At the B3LYP-D4/C-PCM with 12 explicit outer waters level, [WO2(C2HO4)(C2O4)(OH)]2- (solvent: water) (octahedral, singlet, ligand bound by 3 carboxyl O, protonated at carboxyl O; ligand, in any protonation state: oxalate) shows a mean length of the W–O bonds to the ligand's carboxyl donors of 2.169 Å, an average W–O(oxo) bond length of 1.744 Å, a mean tungsten–oxygen distance for coordinated OH⁻ of 1.916 Å, a number of hydrogen bonds accepted from the solute by outer-shell water molecules of 0.00 and a number of HOH···solute hydrogen bonds from the outer waters of 10.